## fluorite-type PtSn2, point defect Sc_Sn, on 1 of 16 sublattice sites
r2SCAN results
remark: doubtful
energy of substitution: -2.17 eV

## ε-NNi3, point defect Sn_Ni, on 1 of 18 sublattice sites
r2SCAN results
energy of substitution: 1.66 eV

## BFS [P21/m, monoclinic], point defect Br_S, on 1 of 16 sublattice sites
N12 results
remark: doubtful: it includes the strain energy of another functional's geometry
energy of substitution: 2.36 eV

## 4H-SZn, point defect Sc_Zn (site 2 of 2), on 1 of 16 sublattice sites
r2SCAN results
energy of substitution: -0.50 eV

## MgLa2Ga2 [P4/mbm], Li substituting for Ga, 1 in 12
r2SCAN+SOC results
energy of substitution: 1.29 eV

## Ca3NZn [Pm-3m, cubic], point defect As_N, on 1 of 8 sublattice sites
PBEsol results
remark: doubtful
energy of substitution: 1.15 eV

## Heusler FeCo2Ge [Fm-3m], Mo substituting for Co, 1 in 16
r2SCAN results
energy of substitution: 1.13 eV

## cubic pyrochlore Ca2O7Ta2, point defect Zn_Ca, on 1 of 8 sublattice sites
r2SCAN results
energy of substitution: 4.01 eV

## InPt2SrZn [I-4m2, tetragonal], point defect Hg_Zn, on 1 of 5 sublattice sites
PBEsol results
energy of substitution: 0.35 eV

## BaCa3Pd [I4mm, tetragonal], point defect Au_Pd, on 1 of 5 sublattice sites
PBEsol results
energy of substitution: -0.22 eV

## Mo15Ta [Pm-3m, cubic], point defect W_Mo (site 2 of 4), on 1 of 30 sublattice sites
r2SCAN results
energy of substitution: 0.00 eV

## Ag3CuF8 [R-3m], Au substituting for Cu, 1 in 4
PET-OMat-S (machine-learned potential) results
energy of substitution: 2.04 eV

## AsGa2In3Sb4 [P1, triclinic], point defect Pb_In (next to 1 As and 3 Sb), on 1 of 9 sublattice sites
optB88-vdW results
remark: doubtful: it includes the strain energy of another functional's geometry
energy of substitution: 0.69 eV

## Cu2B2S3Se [C2], Pd substituting for Cu, 1 in 8
MACE-MPA-0+D3(BJ) (machine-learned potential) results
energy of substitution: 0.49 eV

## D022 NbAl3 [I4/mmm], Mg substituting for Nb, 1 in 9
MS0 results
remark: doubtful: it includes the strain energy of another functional's geometry
energy of substitution: 2.64 eV

## Hf2RhTi3 [R-3m, rhombohedral], point defect Co_Rh, on 1 of 4 sublattice sites
vdW-DF2 results
energy of substitution: 0.87 eV

## AlAs8Ga7 [Fmm2, orthorhombic], point defect In_Ga (site 2 of 3), on 1 of 14 sublattice sites
r2SCAN results
energy of substitution: 0.29 eV

## AlCTi3 [C2/m, monoclinic], point defect Sb_Ti, on 1 of 21 sublattice sites
r2SCAN+D3(BJ)+SOC results
energy of substitution: 4.04 eV

## In2Al2P3Sb [R3m], Sn substituting for Sb, 1 in 4
r2SCAN-L results
remark: doubtful: it includes the strain energy of another functional's geometry
energy of substitution: 0.47 eV

## Ba5BiGe2 [Fmmm, orthorhombic], point defect Al_Ge, on 1 of 8 sublattice sites
r2SCAN results
energy of substitution: 1.33 eV

## GeNi2 [P63/mmc, hexagonal], point defect Au_Ni (14-fold site), on 1 of 24 sublattice sites
vdW-DF-cx results
remark: doubtful: it includes the strain energy of another functional's geometry
energy of substitution: 1.05 eV

## HfS2Se2Sn [C2/m, monoclinic], point defect P_S (next to 3 Sn), on 1 of 8 sublattice sites
r2SCAN+D3(BJ) results
energy of substitution: 2.35 eV

## rock-salt ThC [Fm-3m], O substituting for C, 1 in 16
r2SCAN+D3(BJ) results
remark: doubtful
energy of substitution: -6.02 eV

## Ca3HfZr2N6 [C2/m], S substituting for N (next to 3 Ca, 2 Hf and 1 Zr), 1 in 18
r2SCAN results
remark: doubtful
energy of substitution: 0.37 eV

## HfSnS3Se [Imm2], Br substituting for S (site 1 of 3), 1 in 12
HSE06 results
remark: doubtful: it includes the strain energy of another functional's geometry
energy of substitution: -0.41 eV

## S4Se3Zn7 [R3m, rhombohedral], point defect Te_Se (site 1 of 3), on 1 of 9 sublattice sites
optB88-vdW results
remark: doubtful: it includes the strain energy of another functional's geometry
energy of substitution: 0.84 eV

## N2Sc2Zr [R-3m, rhombohedral], point defect In_Sc, on 1 of 14 sublattice sites
MS-PBEl results
remark: doubtful: it includes the strain energy of another functional's geometry
energy of substitution: 1.76 eV

## Pt5S3Se5Te2 [P3m1, trigonal], point defect O_S (site 3 of 3), on 1 of 9 sublattice sites
SevenNet-l3i5 (machine-learned potential) results
remark: doubtful: it includes the strain energy of another functional's geometry
energy of substitution: 1.18 eV

## Nb2Pd [P4/nmm, tetragonal], point defect Hf_Nb (next to 13 Nb and 1 Pd), on 1 of 16 sublattice sites
r2SCAN+SOC results
remark: doubtful: it includes the strain energy of another functional's geometry
energy of substitution: 0.36 eV

## Ba2CdSe3 [Pnma, orthorhombic], point defect Bi_Cd, on 1 of 8 sublattice sites
r2SCAN+rVV10 results
remark: doubtful
energy of substitution: 2.52 eV

## FeAl3 [P42/mnm], Ru substituting for Fe, 1 in 8
HSE06 results
energy of substitution: -2.25 eV

## HgSe2Te, point defect S_Se in a sheet, on 1 of 24 sublattice sites
LDA results
remark: doubtful: it includes the strain energy of another functional's geometry
energy of substitution: -0.14 eV